DFT results

According to DFT-HSE06, TiCu2MgO4 (#82) has a theoretical band gap E_g of 2.0 eV.